Simulation summary

Within DFT-PBEsol, hexagonal AsNb3P2 (P-6m2, #187) is found to have an energy of formation of -1.0 eV per atom.
Within PET-MAD-S 1.6+D3(BJ) (machine-learned potential), tetragonal H2SeSr2 (I4/mmm, #139) is found to have an energy of formation of -1.3 eV per atom.
Within AM05, hexagonal Ag2B (P63/mmc, #194) is found to have an energy of formation of 0.7 eV per atom.
hexagonal CHfSnZr (P-6m2, #187) was studied in DFT-HSE06, where its energy of formation equals -0.9 eV per atom.
AgRhPdZn (F-43m) was studied in DFT (LDA), where its energy of formation equals -0.1 eV per atom.
tetragonal CuMoNi (I4mm, #107) was studied in DFT-HSE06, where its energy of formation equals 0.2 eV per atom.
Within DFT-PBEsol, orthorhombic GaLaSe2 (Pmn21, #31) is found to have an energy of formation of -1.4 eV per atom.
Pd2Cd3 (P-3m1) was studied in DFT-PBEsol, where its energy of formation equals -0.3 eV per atom.
Within rev-vdW-DF2, tetragonal Cu2NbPt (P4/mmm, #123) (remark: doubtful: it includes the strain energy of another functional's geometry) is found to have an energy of formation of 0.0 eV per atom.
Within DFT-r2SCAN, tetragonal CaPPd2Si (I4mm, #107) is found to have an energy of formation of -0.9 eV per atom.
cubic InPdSn (F-43m, #216) was studied in r2SCAN+D3(BJ)-ATM, where its energy of formation equals -0.5 eV per atom.
Within PET-OMat-S (machine-learned potential), orthorhombic Cs4Mg2SiSn (Amm2, #38) is found to have an energy of formation of 0.0 eV per atom.
orthorhombic O4TiZn2 (Imma, #74) was studied in DFT-HSE06, where its energy of formation equals -2.2 eV per atom. Experimentally, O4TiZn2 (Fd-3m) has a formation enthalpy of -1650 kJ/mol (298 K).
Within PET-OMat-S (machine-learned potential), tetragonal Ba3Br4I4Sr (I4mm, #107) is found to have an energy of formation of -2.1 eV per atom.
tetragonal GaNi2Si (P4/mmm, #123) was studied in PET-OMat-S (machine-learned potential), where its energy of formation equals -0.4 eV per atom.
tetragonal S2SeTeZn4 (P4mm, #99) was studied in PET-MAD-S 1.6 (machine-learned potential), where its energy of formation equals -0.6 eV per atom.
monoclinic IO2PbSb (P21/m, #11) was studied in mBEEF, where its energy of formation equals -1.2 eV per atom.
rhombohedral CoGe2Si2Ti (R3m, #160) was studied in SCAN+rVV10, where its energy of formation equals -0.3 eV per atom.
trigonal N6NbTiZr4 (P3m1, #156) was studied in r2SCAN-L (remark: doubtful: it includes the strain energy of another functional's geometry), where its energy of formation equals -1.7 eV per atom.
Within SCAN, orthorhombic LaMn2P4Rh2Y (C222, #21) (remark: doubtful: it includes the strain energy of another functional's geometry) is found to have an energy of formation of -1.0 eV per atom.
Within vdW-DF-cx, rhombohedral NaNbS3 (R-3, #148) is found to have an energy of formation of -1.2 eV per atom.
Within DFT-PBEsol, tetragonal Sr3Zn (P4/mmm, #123) is found to have an energy of formation of -0.1 eV per atom.
Mn5Co (P-62m) was studied in MACE-MPA-0 (machine-learned potential), where its energy of formation equals -0.1 eV per atom.
monoclinic GeSi3VW (Cm, #8) was studied in r2SCAN+SOC (remark: doubtful: it includes the strain energy of another functional's geometry), where its energy of formation equals -0.2 eV per atom.